- ditantalum carbide (space group P-3m1), Ir<sub>C</sub>, chemical potentials bounded by the elemental phases or spontaneous vacancy formation, competing compounds not considered: optB86b-vdW on r²SCAN geometries (remark: not checked against measurements) solution energy (Ta-rich, Ir from bulk Ir) 4.47 eV, solution energy (C-rich, Ir from bulk Ir) 6.45 eV
- iPrOH adsorbed on bare Si0.5Ge0.5(100), with buckled dimers (p(2×2)), intact molecule, surface coverage 0.82 nm^-2: r²SCAN+rVV10 (remark: this method missed its lab check; one random arrangement of the alloy) adsorption energy (negative if bound) -1.37 eV
- the gas-phase reaction Si(OCH3)3(CH2CH2CH3) + cyclo[NHSiH2NHSiH2] → Si(OCH3)2(CH2CH2CH3)(NHSiH2NHSiH2OCH3), second reactant: a molecular model of a silazane ring of two Si; surface modeled: silicon nitride: r²SCAN-D4//ωB97X-D3(BJ) (remark: not checked against measurements; a structure keeps a stray imaginary mode; a lower saddle may exist) transition-state enthalpy at 298 K (relative to the separated reactants, singlet path, step 1 of 2) 20.3 kJ/mol
- amorphous In-Zn oxide (In:Zn = 5:1), O atom (bonded to 3 In and 1 Zn; 3.31 Å from the defect) at interstitial H (charge -1; as a hydroxyl; nearest metals Zn at 2.4 Å, In at 2.6 Å, In at 2.6 Å, In at 2.7 Å and In at 2.9 Å): r2SCAN meta-GGA (remark: such values missed their lab check; a learned potential made the glass; metals trap two of the electrons, and in HSE06 such forms are almost never as stable as charge +1; includes a lasting rearrangement of the glass) quadrupole coupling C_Q of ¹⁷O 3.28 MHz, field-gradient asymmetry η 0.72
- wurtzite GaN (space group P63mc), F on N's site next to Fe on Ga's site, charge +1, spin 2, about Cs symmetry, nucleus: F with 3 Ga at 2.09 to 2.14 Å, part of the defect, 2.68 Å from the atom with the most spin: DD-PBE0 on HSE06 geometries isotropic ¹⁹F hyperfine coupling a -29.7 MHz, axial ¹⁹F hyperfine coupling b (A∥ = a + 2b) 2.14 MHz, net spin on the atom (in its Voronoi cell) -0.003 electrons
- amorphous form of Ga<sub>2</sub>O<sub>3</sub>, O atom (neighbours Ga at 1.75 Å (which has 4 O), Ga at 1.82 Å (3 O); 2.9 Å from the defect) at an O vacancy holding one H (charge -1; as H on metal; the missing O was bonded to 3 Ga; nearest metals Ga at 1.9 Å, Ga at 1.9 Å, Ga at 2.0 Å, Ga at 2.6 Å and Ga at 3.2 Å): HSE06 on r²SCAN geometries (remark: such values missed their lab check; a learned potential made the glass; metals trap two of the electrons; the sign means little, as η is near 1) quadrupole coupling C_Q of ¹⁷O -5.30 MHz, field-gradient asymmetry η 0.93
- Pmc21 MgZnO<sub>2</sub> doped with 2.6×10^21 cm^-3 Ce on Mg sites (12.5% substitution), ordered-alloy model without spin-orbit coupling, periodic arrangement of neutral dopant atoms, undoped bulk r2SCAN cell dimensions: HSE06 on r²SCAN geometries (remark: this method missed its lab check) calculated change in the band gap on doping (between the host-like band edges) -0.150 eV
- a-InGaO (In:Ga = 1:5), In atom (with a share of the trapped electrons; neighbours O at 2.09, 2.20 and 2.21 Å; nearest metal In at 2.80 Å; 2.71 Å from the defect) at interstitial H (charge -1; as a hydroxyl; nearest metals Ga at 2.3 Å, Ga at 2.6 Å, In at 2.7 Å, Ga at 2.8 Å and Ga at 3.1 Å): LAK on r²SCAN geometries (remark: such values missed their lab check, which had only other elements; a learned potential made the glass; metals trap two of the electrons, and in HSE06 such forms are almost never as stable as charge +1) quadrupole coupling C_Q of ¹¹⁵In -318 MHz, field-gradient asymmetry η 0.28
- 2H-aluminium nitride, Sn<sub>Al</sub>, charge 0, spin 1/2, about Cs symmetry, nucleus: Al with 4 N at 1.89 to 1.90 Å, 5.24 Å from the atom with the most spin, mean of 2 alike: PBEsol on HSE06 geometries (remark: this charge is never the stable one; the isotropic part lacks core polarization) isotropic ²⁷Al hyperfine coupling a 11.6 MHz, axial ²⁷Al hyperfine coupling b (A∥ = a + 2b) 0.34 MHz
- aminated monoclinic HfO2(001), with 3.8 bridging NH2 and 3.8 bridging OH per nm², reaction N-H* + SiH3(NiPr2) → N-SiH3* + HNiPr2 (first ligand exchange), cell area 1.06 nm²: RPBE//r²SCAN+rVV10 (remark: r2SCAN+rVV10 missed its lab check on barriers) activation barrier (from the adsorbed state) 1.49 eV, transition-state energy (relative to the separated reactants) 1.90 eV, reverse barrier (from the adsorbed products) 0.42 eV
- one adsorbed chromium atom at a step with a triangular microfacet (B type) on the (111) surface of gold: RPBE energy at the step's foot relative to the terrace -0.546 eV
- GaAlSb<sub>2</sub> (gallium aluminum antimonide) (space group P-4m2), N<sub>i</sub>, alloy with ordered site occupancies: DD-RSH-CAM (remark: a lower state may be missing; spin-orbit coupling matters here, and is left out; a charge may not be stable; this method missed its lab check) transition level above valence band (+1/0) 0.02 eV, transition level below conduction band (+1/0) 1.14 eV
- bare (111) slab of bixbyite-phase Y<sub>2</sub>O<sub>3</sub>, surface O atom (bonded to 3 Y, and to Mo of the adsorbate; 0.4 Å above the adsorbate-free surface's top heavy atom) beside reacted MoF6 (split into F5Mo (on O and Y) and F (on Y)), coverage 0.52 × 10¹⁴ cm⁻²: HSE06 ΔSCF on r²SCAN+rVV10 geometries (remark: its lab check passed, but had no case like this; other products may be lower; less sure, as electrons probably drifted into a level that the hole pulls down) core-level O 1s binding energy (from the vacuum level of the adsorbate-free surface, calibrated to one measured line) 536.76 eV, core-level O 1s binding-energy shift (relative to the substrate's own line) 3.01 eV
- the reaction Al(acac)(CH3)2* → Al(CH3)2* + acac* on Cu(111), acac: acetylacetonate: harmonic transition-state theory on optB88-vdW//rev-vdW-DF2 (remark: the same calculation in rev-vdW-DF2 missed its lab check on barriers; DFT didn't follow the whole path) log10 of the forward rate constant in s⁻¹ (200 °C) -3.4, log10 of the forward rate constant in s⁻¹ (300 °C) -0.6, log10 of the forward rate constant in s⁻¹ (400 °C) 1.4, log10 of the backward rate constant in s⁻¹ (300 °C, per site at unit coverages) 12.0, log10 of the reaction probability per collision from the gas (300 °C) -10.0
- Ir(acac)3 on Ir(100), acac: acetylacetonate: RPBE//rev-vdW-DF2 (remark: the same calculation in rev-vdW-DF2 missed its lab check) adsorption energy (negative if bound) 0.43 eV, formation energy (against Ir(s), CH4(g), H2O(g) and H2(g)) 20.65 eV
- amorphous Al<sub>2</sub>O<sub>3</sub> surface with OH at an areal density of 7.2 nm⁻², Si atom (in a molecule with no bond to the surface; bonded to N and 3 C) of intact adsorbed SiMe3(NEt2), coverage 0.90 × 10¹⁴ cm⁻²: r²SCAN ΔSCF on r²SCAN+rVV10 geometries (remark: its lab check passed, but had no case like this; one small patch, and a learned potential made the glass; the surface is metastable, as it has a lower form) core-level Si 2p3/2 binding energy (from the vacuum level of the adsorbate-free surface, calibrated to one measured line) 105.68 eV
- single Ir-for-Si substitution 2.6 Å under the mixed Si–Ti termination of Ti<sub>5</sub>Si<sub>3</sub>(0001): r²SCAN+rVV10 on rescaled rev-vdW-DF2 geometries (remark: the same calculation in rev-vdW-DF2 missed its lab check on pure metals; the slab may have a lower magnetic state; not fully relaxed; reference state: run without spin, though it may be magnetic) segregation energy (from the like site 5.1 Å deep, negative if this site is favored) -0.39 eV
- a-InGaO (In:Ga = 1:2), O atom (bonded to 1 In and 2 Ga; 3.14 Å from the defect) at interstitial H (charge +1; as a hydroxyl; nearest metals Ga at 2.6 Å, Ga at 2.6 Å, Ga at 2.7 Å, Ga at 3.1 Å and In at 3.3 Å): LAK on r²SCAN geometries (remark: such values missed their lab check; a learned potential made the glass; includes a lasting rearrangement of the glass) quadrupole coupling C_Q of ¹⁷O 4.36 MHz
- reaction Ni(CO)<sub>4</sub>* → Ni(CO)<sub>3</sub>* + CO* on Ni/Si-terminated NiSi(111) precovered with 3.5 CH<sub>3</sub> per nm², supercell area of 1.16 nm²: r²SCAN+rVV10//rev-vdW-DF2 (remark: the same calculation in rev-vdW-DF2 missed its lab check on clean surfaces' barriers; the layer rearranges into a higher form than its reference, and a lower one may exist) activation barrier from the adsorbed reactant 0.37 eV, energy of the transition state relative to the gas-phase reactant -0.07 eV
- gaseous BF3, name: boron trifluoride: binary-encounter-Bethe (BEB) theory on G0W0 levels//ωB97X-D3(BJ) (remark: not checked against measurements) electron energy at the peak of the ionization cross section 120 eV
- reaction SiHCl3* → SiHCl2* + Cl* on Si-terminated PtSi(011) (axes b < a < c) precovered with 3.8 PF3 per nm², supercell area of 1.58 nm²: optB88-vdW//rev-vdW-DF2 (remark: the same calculation in rev-vdW-DF2 missed its lab check on clean surfaces' barriers; the layer has a lower arrangement that the search missed; the barrier may be too high, as the path starts above the reactants' lowest state; the layer rearranges into a higher form than its reference, and a lower one may exist; the saddle is mainly another motion than the bond's breaking; the clean surface's value is doubtful) energy of the transition state less that on the clean surface, both relative to the gas 0.16 eV
- diamond cubic elemental silicon, Fe<sub>i</sub>-Au<sub>Si</sub> associate, charge -1, spin 2, about Cs symmetry, nucleus: Fe with 9 Si at 2.41 to 2.88 Å and 1 Au at 2.53 Å, part of the defect and with the most spin: HSE06 hybrid DFT (remark: transition-metal guests' couplings missed their lab check; the ground state is unsure; the orbital term is left out, and may be large) principal ⁵⁷Fe hyperfine value (smallest in size) -1.96 MHz, principal ⁵⁷Fe hyperfine value (middle in size) -7.14 MHz, principal ⁵⁷Fe hyperfine value (largest in size) -9.35 MHz, core-polarization part of the isotropic ⁵⁷Fe hyperfine coupling -24.2 MHz
- bare Co(0001), reaction SiH2Cl2 → SiH2Cl* + Cl* (dissociative adsorption), 0.84 nm² cell: rev-vdW-DF2//r²SCAN+rVV10 (remark: not checked against measurements) reaction energy (from the separated reactants to the product) -2.27 eV
- Si dangling bond backed by two O and one Si near the SiO<sub>2</sub>/Si(111) interface, 1.4 Å into the amorphous SiO2 from interface 1, total charge 0, reaction: Si-H + H′2 → Si-H′ + HH′: r2SCAN meta-GGA (remark: one path at one site in one model; the same calculation in HSE06 missed its lab check) energy of the initial state relative to the neutral passivated site alone and H2 in the gas 0.14 eV, energy of the transition state relative to the neutral passivated site alone and H2 in the gas 2.17 eV, energy of the final state relative to the neutral passivated site alone and H2 in the gas 0.14 eV
- gaseous Co(iPr-amd)2, name: bis(N,N'-diisopropylacetamidinato)cobalt: G0W0@ωB97X-D3(BJ)//ωB97X-D3(BJ) (remark: not checked against measurements) binding energy of occupied level 1 (counted from the highest, with levels of like energy grouped) 7.1 eV, binding energy of occupied level 2 (counted from the highest, with levels of like energy grouped) 7.2 eV, binding energy of occupied level 3 (counted from the highest, with levels of like energy grouped) 7.3 eV, binding energy of occupied level 4 (counted from the highest, with levels of like energy grouped) 7.5 eV, binding energy of occupied level 5 (counted from the highest, with levels of like energy grouped) 7.9 eV, binding energy of occupied level 6 (counted from the highest, with levels of like energy grouped) 8.0 eV
- 4H-SiC (space group P63mc), Al on C's site, on the hexagonal site of C, net spin 2 μB at charge +1 and 1 μB at charge 0: HISS (remark: the same atoms are lower as another defect; the spin is unsure; such values missed their lab check) relaxation energy (charge +1, from the geometry of charge 0) 0.42 eV, Huang Rhys factor (charge +1, from the geometry of charge 0) 6.3, effective phonon energy (charge +1, along the +1/0 configuration coordinate) 59 meV, relaxation energy (charge 0, from the geometry of charge +1) 0.43 eV, Huang Rhys factor (charge 0, from the geometry of charge +1) 6.2, effective phonon energy (charge 0, along the +1/0 configuration coordinate) 63 meV
- excess Ni atom in non-crystalline La<sub>2</sub>Si<sub>2</sub>O<sub>7</sub>, defect charge +1, ensemble average over cells: r²SCAN+rVV10 on r²SCAN geometries (remark: not checked against measurements; a learned potential made the glass; may be too low, as a lower state was found; a lower path may be missing) barrier to migrate 10 Å from its lowest site 1.72 eV
- an N vacancy with added H and F near the interface of Si3N4 on the polar faces of GaN, 1.2 Å into the amorphous Si3N4 from interface 1, the Ga face, (0001), of GaN against Si3N4: HISS (remark: one site in one model; not checked against measurements) binding energy (positive if bound) relative to a free H atom and a free F atom (charge +3 before and after) 9.25 eV, binding energy (positive if bound) relative to a free H atom and a free F atom (charge +1 before and after) 8.31 eV, binding energy (positive if bound) relative to a free H atom and a free F atom (charge 0 before and after) 6.29 eV, binding energy (positive if bound) relative to a free H atom and a free F atom (charge -1 before and after) 6.53 eV, binding energy (positive if bound) relative to a free H atom and a free F atom (Fermi level at the VBM of GaN) 9.25 eV, binding energy (positive if bound) relative to a free H atom and a free F atom (Fermi level at mid-gap of GaN) 8.31 eV
- reaction of WF<sub>6</sub> with PH<sub>3</sub> to form W(PH<sub>2</sub>)F<sub>5</sub> and HF in the gas phase: ωB97X-D3(BJ) activation entropy at 298 K and 1 bar (from separated reactants, singlet path) -140.5 J/(mol K), zero-point contribution to the activation enthalpy (from separated reactants, singlet path) 2.1 kJ/mol
- tetragonal germanium oxide, N<sub>O</sub>, spin magnetic moments of 1 and 0 μB in charge states +2 and +1, respectively, metastable in charge state +2: HSE06 hybrid DFT (remark: one charge is never the lowest (negative U); such values missed their lab check) effective phonon energy (charge +2, along the +2/+1 configuration coordinate) 35 meV, relaxation energy (charge +1, from the geometry of charge +2) 2.15 eV, Huang Rhys factor (charge +1, from the geometry of charge +2) 39, effective phonon energy (charge +1, along the +2/+1 configuration coordinate) 52 meV, emission width at 0 K (electron capture at charge +2) 0.66 eV
- RuAl(110)/FE-Hf<sub>0.5</sub>Zr<sub>0.5</sub>O<sub>2</sub>(001) (Pca2_1)/RuAl(110) junction at zero bias (short circuit), 8 cation planes thick, ordered alloy, CsCl-type RuAl strained to fit the film, abrupt single-domain model, polarization counted from cubic fluorite, with 1/2 F added for each outermost cation at its top interface: PBEsol with a finer k-mesh on r²SCAN+rVV10 geometries (remark: not checked against measurements) energy difference between the polarities (polarized up minus down) -0.34 J/m²
- α-cristobalite SiO<sub>2</sub> (101) with silanol number α<sub>OH</sub> = 4.9 nm⁻² (single silanols), F atom (in a molecule with no bond to the surface; bonded to I; F-I 1.83 Å) of intact adsorbed IF5, coverage 0.61 × 10¹⁴ cm⁻²: r²SCAN+rVV10 height above the adsorbate-free surface's top heavy atom 3.4 Å